First-principles data

According to TASK on r2SCAN geometries, heavily Sb-doped Si3Ge (P-4m2) with 2.08% substitution on the Ge sublattice (2.5×10²⁰ cm⁻³) (ordered alloy, neutral dopants in a periodic supercell, undoped r2SCAN lattice parameters, without SOC) (remark: not checked against measurements) has an energy of the conduction valley at 0.33 of the way from Γ to Z relative to the band edge (undoped host) of 0.254 eV and a change on doping in the energy of the conduction valley at 0.33 of the way from Γ to Z relative to the band edge of 0.032 eV.
According to r²SCAN, heavily Sn-doped Si3Ge (P-4m2) with 3.12% substitution on the Ge sublattice (3.8×10²⁰ cm⁻³) (ordered alloy, neutral dopants in a periodic supercell, undoped r2SCAN lattice parameters, without SOC) (remark: not checked against measurements) has an energy of the conduction valley at 0.33 of the way from Γ to Z relative to the band edge (undoped host) of 0.189 eV and a change on doping in the energy of the conduction valley at 0.33 of the way from Γ to Z relative to the band edge of 0.005 eV.
According to r²SCAN, heavily Ga-doped Si3Ge (P-4m2) with 1.04% substitution on the Si sublattice (3.8×10²⁰ cm⁻³) (ordered alloy, periodic array of neutral dopants, site beside 2 Si and 2 Ge, at the undoped r2SCAN lattice, site symmetry mm2, no spin-orbit coupling) (remark: not checked against measurements; another form is close in energy, and other methods may prefer it) has an energy of the conduction valley at 0.33 of the way from Γ to Z relative to the band edge (undoped host) of 0.189 eV and a change on doping in the energy of the conduction valley at 0.33 of the way from Γ to Z relative to the band edge of 0.000 eV.
At the LAK on r2SCAN geometries level, Si3Ge (P-4m2) with In on 6.25% of the Ge sites (7.5×10²⁰ cm⁻³) (ordered alloy, periodic array of neutral dopants, at the undoped r2SCAN lattice, no spin-orbit coupling) (remark: not checked against measurements) shows an energy of the conduction valley at 0.33 of the way from Γ to Z relative to the band edge (undoped host) of 0.156 eV and a change on doping in the energy of the conduction valley at 0.33 of the way from Γ to Z relative to the band edge of -0.010 eV.
At the HSE06 on r2SCAN geometries level, Si3Ge (P-4m2) with Bi on 6.25% of the Ge sites (7.5×10²⁰ cm⁻³) (ordered alloy, periodic array of neutral dopants, at the undoped r2SCAN lattice, no spin-orbit coupling) (remark: not checked against measurements) shows an energy of the conduction valley at 0.33 of the way from Γ to Z relative to the band edge (undoped host) of 0.179 eV and a change on doping in the energy of the conduction valley at 0.33 of the way from Γ to Z relative to the band edge of 0.132 eV.
At the HSE06 on r2SCAN geometries level, heavily As-doped Si3Ge (P-4m2) with 3.12% substitution on the Ge sublattice (3.8×10²⁰ cm⁻³) (ordered alloy, neutral dopants in a periodic supercell, undoped r2SCAN lattice parameters, without SOC) (remark: not checked against measurements) shows an energy of the conduction valley at 0.33 of the way from Γ to Z relative to the band edge (undoped host) of 0.180 eV and a change on doping in the energy of the conduction valley at 0.33 of the way from Γ to Z relative to the band edge of 0.056 eV.
At the TASK on r2SCAN geometries level, Si3Ge (P-4m2) at a substitutional Bi doping level of 1.5×10²¹/cm³ (4.17% of Si positions) (ordered alloy, periodic array of neutral dopants, site beside 2 Si and 2 Ge, at the undoped r2SCAN lattice, site symmetry mm2, no spin-orbit coupling) (remark: not checked against measurements; another form is close in energy, and other methods may prefer it) shows an energy of the conduction valley at 0.33 of the way from Γ to Z relative to the band edge (undoped host) of 0.254 eV and a change on doping in the energy of the conduction valley at 0.33 of the way from Γ to Z relative to the band edge of -0.109 eV.
According to HSE06 on r2SCAN geometries, Si3Ge (P-4m2) at a substitutional Sn doping level of 1.5×10²¹/cm³ (4.17% of Si positions) (ordered alloy, periodic array of neutral dopants, site beside 2 Si and 2 Ge, at the undoped r2SCAN lattice, site symmetry mm2, no spin-orbit coupling) (remark: not checked against measurements; another form is close in energy, and other methods may prefer it) has an energy of the conduction valley at 0.33 of the way from Γ to Z relative to the band edge (undoped host) of 0.180 eV and a change on doping in the energy of the conduction valley at 0.33 of the way from Γ to Z relative to the band edge of 0.008 eV.
According to TASK on r2SCAN geometries, Si3Ge (P-4m2) at a substitutional Bi doping level of 1.5×10²¹/cm³ (12.5% of Ge positions) (ordered alloy, neutral dopants in a periodic supercell, undoped r2SCAN lattice parameters, without SOC) (remark: not checked against measurements) has an energy of the conduction valley at 0.33 of the way from Γ to Z relative to the band edge (undoped host) of 0.254 eV and a change on doping in the energy of the conduction valley at 0.33 of the way from Γ to Z relative to the band edge of 0.225 eV.
According to LAK on r2SCAN geometries, Si3Ge (P-4m2) with In on 2.08% of the Si sites (7.5×10²⁰ cm⁻³) (ordered alloy, periodic array of neutral dopants, site beside 2 Si and 2 Ge, at the undoped r2SCAN lattice, site symmetry mm2, no spin-orbit coupling) (remark: not checked against measurements; another form is close in energy, and other methods may prefer it) has an energy of the conduction valley at 0.33 of the way from Γ to Z relative to the band edge (undoped host) of 0.156 eV and a change on doping in the energy of the conduction valley at 0.33 of the way from Γ to Z relative to the band edge of 0.010 eV.
According to LAK on r2SCAN geometries, heavily C-doped Si3Ge (P-4m2) with 0.694% substitution on the Si sublattice (2.5×10²⁰ cm⁻³) (ordered alloy, periodic array of neutral dopants, site beside 4 Si, at the undoped r2SCAN lattice, site symmetry -42m, no spin-orbit coupling) (remark: not checked against measurements; another form is close in energy, and other methods may prefer it) has an energy of the conduction valley at 0.33 of the way from Γ to Z relative to the band edge (undoped host) of 0.156 eV and a change on doping in the energy of the conduction valley at 0.33 of the way from Γ to Z relative to the band edge of 0.004 eV.
According to LAK on r2SCAN geometries, heavily C-doped Si3Ge (P-4m2) with 6.25% substitution on the Ge sublattice (7.5×10²⁰ cm⁻³) (ordered alloy, neutral dopants in a periodic supercell, undoped r2SCAN lattice parameters, without SOC) (remark: not checked against measurements) has an energy of the conduction valley at 0.33 of the way from Γ to Z relative to the band edge (undoped host) of 0.156 eV and a change on doping in the energy of the conduction valley at 0.33 of the way from Γ to Z relative to the band edge of -0.027 eV.